First-principles data

With r²SCAN+rVV10, we obtain for NaAgBiBr5 (C2/c) a Vzz(Bi) of -10.7 ×10²¹ V/m², a (Vxx − Vyy)/Vzz at the Bi site of 0.96, a size of the Bi NMR quadrupolar coupling CQ of 109 MHz and a highest Bi NQR frequency of 16.8 MHz.

With r2SCAN, we obtain for Zr4NiRu intermetallic (I422) a reflectance (λ = 450 nm) of 55 %, a reflectance (λ = 550 nm) of 58 %, a reflectance (λ = 633 nm) of 57 % and a reflectance (λ = 650 nm) of 57 %.

With r2SCAN, we obtain for Hf2WAu intermetallic (P4/mmm) a stiffness coefficient c11 of 246 GPa, a stiffness coefficient c12 of 146 GPa, a stiffness coefficient c13 of 129 GPa, a stiffness coefficient c33 of 202 GPa, a stiffness coefficient c44 of 67.3 GPa and a stiffness coefficient c66 of 55.4 GPa.

Calculations on CsTlGeSe2S (P-1) with r²SCAN+rVV10 yield a Vzz(Cs) of 5.19 ×10²¹ V/m², a (Vxx − Vyy)/Vzz at the Cs site of 0.01, a size of the Cs NMR quadrupolar coupling CQ of 0.431 MHz, a highest Cs NQR frequency of 0.092 MHz, a Vzz(Tl) of -12.6 ×10²¹ V/m² and a (Vxx − Vyy)/Vzz at the Tl site of 0.69.

Calculations on ScRu2In (P4/mmm) with r2SCAN yield a partial DOS of Sc 3d states at EF per eV and Sc atom of 0.21, a partial DOS of Ru 4d states at EF per eV and Ru atom of 1.34, a partial DOS of In 5s states at EF per eV and In atom of 0.018 and a partial DOS of In 5p states at EF per eV and In atom of 0.18.

With r²SCAN+rVV10, we obtain for Ba2Cu2SbP (P-6m2) an electronic density of states at the Fermi level N(EF) of 0.16 per eV per atom.

With r²SCAN+rVV10, we obtain for Si(NH3)2F4 (P21/c) a ⟨q_Bader⟩(Si) of 3.36 e, a ⟨q_Bader⟩(N) of -1.37 e, a ⟨q_Bader⟩(H) of 0.48 e and a ⟨q_Bader⟩(F) of -0.87 e.

Calculations on potassium beryllium actinium fluoride (KBeAcF6) (P21/m) with r2SCAN yield an electron density-of-states effective mass of 0.55 mₑ, an electron effective density of states (Nc) at 300 K of 1e+19 per cm³, an energy difference between the first and second conduction bands of 1.19 eV, a valence-band hole effective mass of 7.3 mₑ, a hole density-of-states effective mass of 12 mₑ and an effective density of states at the valence band edge at 300 K of 1.1e+21 per cm³.

With r2SCAN, we obtain for strontium scandium rhodium antimonide (Sr2ScRh4Sb3) (P-4m2) a partial DOS of Sr 4d states at EF per eV and Sr atom of 0.35, a partial DOS of Sc 3d states at EF per eV and Sc atom of 0.51, a partial DOS of Rh 4d states at EF per eV and Rh atom of 0.46, a partial DOS of Sb 5s states at EF per eV and Sb atom of 0.022 and a partial DOS of Sb 5p states at EF per eV and Sb atom of 0.37.

Calculations on rubidium iron iodide (Rb2FeI4) (P21) with r²SCAN+U+rVV10 shifted to the HSE06 gap yield a direct absorption edge (α = 1 μm⁻¹) of 3.37 eV, a theoretical optical absorption onset relative to Eg of 0.07 eV, a direct absorption edge (α = 10 μm⁻¹) of 4.03 eV, an absorption coefficient at 589 nm from direct transitions of 0.00 per μm and a limiting efficiency of a 0.5-micrometre-thick solar cell based on the direct absorption spectrum of 1.6 %.

Calculations on La2AlTe (Cmcm) with r²SCAN+rVV10 yield an occupation n_5s per Te atom of 1.6, an occupied Te 5s band center relative to the Fermi level of -12.00 eV, an occupation n_5p per Te atom of 4.4 and an occupied Te 5p band center relative to the Fermi level of -3.76 eV.

Calculations on the 193Ir Mössbauer resonance in ZrIrZnAl intermetallic (F-43m) with r2SCAN yield an iridium isomer shift referenced to metallic iridium of 1.03 mm/s and an Ir quadrupole splitting of 0.00 mm/s.